Computed values

Within GGA-PBEsol, Rb4AuHCl2 (space group P2/m, no. 10) is found to have a bulk modulus K of 14 GPa. AuGeTaO5 (space group C2/c) was studied in HSE, where its calculated band gap Eg equals 2.86 eV. MgGe4Se5 (space group C2/m, no. 12) was studied in GGA-PBEsol, where its transverse sound velocity vt of the polycrystalline aggregate equals 2.803 km s⁻¹ and its Debye temperature derived from elastic moduli equals 332.7 K. LaRh2PtB (space group P4/mmm, no. 123) was studied in optB88-vdW, where its density of electronic states g(E) within roughly 0.2 eV on either side of the Fermi level equals 0.195 states/eV per atom. Within DFT-LDA, Ag2CdGeS4 (space group I-4, no. 82) (+2.25% (001) biaxial strain) is found to have a volume per atom of 21.9 Å^3/atom. Within HSE, WAl2 (space group Cmcm) (at 1.5 GPa) (remark: without LO-TO splitting) is found to have a highest phonon wavenumber at q = 0 (without LO–TO splitting) of 439 cm^-1. RhCoAl2 (space group Fm-3m, no. 225) was studied in BEEF-vdW, where its lowest optical phonon frequency at Γ (imaginary shown as negative) equals 211.9 cm^-1. NaLiH4O2BrI (space group Pm, no. 6) (under an applied pressure of 2 GPa) was studied in DD-r2SCANH, where its calculated band gap Eg equals 6.74 eV. CaPtCu2 (space group R3m, no. 160) was studied in PET-OMat-S (machine-learned potential), where its GH equals 26.60 GPa, its Hill-averaged Young's modulus equals 69.43 GPa, its elastic stiffness c11 equals 143.9 GPa, its elastic stiffness c12 equals 56.43 GPa, its elastic stiffness c13 equals 17.64 GPa and its elastic stiffness c33 equals 89.99 GPa. La5ScRh2Zn4 (space group I4mm, no. 107) was studied in HISS+SOC, where its calculated band gap Eg equals 0.00 eV. Mo2Al (space group I4/mmm, no. 139) was studied in r2SCAN-L, where its formation energy equals -0.17 eV per atom. Within MS1, Au3Cu (space group Pm-3m) (+3.6% shear strain between [110] and [001]) is found to have a strain-induced change in total energy of 1.572 meV atom⁻¹ and a σ_shear of 1.423 GPa. Within DD-RSH-CAM+SOC, FeC4O4 (space group Ibam, no. 72) is found to have a calculated band gap Eg of 5.16 eV. LaTiPd2 (space group P4/mmm, no. 123) was studied in HSE, where its density of electronic states g(E) within roughly 0.2 eV on either side of the Fermi level equals 0.511 states/eV per atom and its average vF equals 5.915 10⁵ m/s. Zn3Se2Te (space group C222, no. 21) was studied in PBEsol+SOC (remark: doubtful: it includes the strain energy of another functional's geometry), where its formation energy equals -0.42 eV per atom. Zr2Ge (space group I4/mcm, no. 140) was studied in rev-vdW-DF2, where its lowest optical phonon frequency at Γ (imaginary shown as negative) equals 123.2 cm^-1. Within r²SCAN, Pt2CuZn (space group Pmmm, no. 47) is found to have a total EPC strength λ of 0.173 and an average distance an electron travels between collisions at 300 K of 25.41 nm. Within BLYP, CdInAlSe4 (space group I-4) is found to have a formation energy of -0.86 eV per atom. Within MACE-MPA-0 (machine-learned potential), Al4GeO8 (space group C2/m, no. 12) (-2% [100] uniaxial strain) is found to have a strain-induced change in total energy of 2.084 meV atom⁻¹ and a uniaxial stress (tension positive) of -3.153 GPa. IrPd3In4 (space group P4/mmm, no. 123) was studied in GGA-PBEsol, where its lowest optical phonon frequency at Γ (imaginary shown as negative) equals 47.90 cm^-1, its phonon-limited basal-plane resistivity at 300 K equals 13.74 uOhm cm, its c-axis ρe-ph at 300 K equals 12.28 uOhm cm, its total EPC strength λ equals 0.381 and its average distance an electron travels between collisions at 300 K equals 10.73 nm. MnCo2CuN (space group P4/mmm) was studied in MACE-MPA-0 (machine-learned potential) (remark: without LO-TO splitting), where its highest phonon wavenumber at q = 0 (without LO–TO splitting) equals 551 cm^-1. Within DFT-LDA, SnAs4Se7 (space group P-3m1) (remark: doubtful: the gap is so narrow that the bands may be inverted) is found to have an average electron effective mass of 0.14 m_e. Within GGA-PBEsol, MgTiRhIn (space group F-43m, no. 216) is found to have a volume per atom of 16.3 Å^3/atom. CdSn2As2 (space group R-3m) was studied in DFT-LDA, where its bulk modulus K equals 61 GPa. pyrochlore Sc2Si2O7 (space group Fd-3m) (-3% biaxial strain in the (111) plane) was studied in DD-RSH-CAM, where its calculated band gap Eg equals 7.37 eV. Ge2Si3C2 (space group R3m, no. 160) (under an applied pressure of 6 GPa) was studied in GFN1-xTB (tight binding), where its density of electronic states g(E) within roughly 0.4 eV on either side of the Fermi level equals 0.152 states/eV per atom. Rb2PdCl3Br (space group Amm2) was studied in r²SCAN (remark: doubtful), where its mh* (harmonic average over directions) equals 4.079 m_e. Within HSE, Pb3Zn2Se5 (space group R3m, no. 160) ((0001) in-plane biaxial strain of +2%, no out-of-plane cell relaxation) is found to have a calculated band gap Eg of 1.35 eV. Within r²SCAN, ordered Ir3Si0.5Ge0.5 (space group I-42m, no. 121) (+0.75% [001] uniaxial strain) is found to have a volume per atom of 14.0 Å^3/atom. Ti3Mo2Pd (space group P4/mmm, no. 123) was studied in PET-MAD-S 1.6 (machine-learned potential), where its formation energy equals -0.32 eV per atom. Within HSE, Co3Ni (space group Pm-3m, no. 221) (under an applied pressure of 6 GPa) is found to have a net magnetization of 1.54 μB/atom. strontium pyrotantalate (space group Cmcm, no. 63) was studied in GGA-PBEsol (remark: without LO-TO splitting), where its highest phonon wavenumber at q = 0 (without LO–TO splitting) equals 865 cm^-1.